First-principles data

WFeIr2 (I4/mmm), (100) surface, 3.8 Å film
functional: r2SCAN
D(E) averaged from about 0.2 eV below to about 0.2 eV above EF: 1.092 states/eV per atom
degree of spin polarisation around EF: -10.27 %
maximum site-projected spin moment: 3.005 Bohr magnetons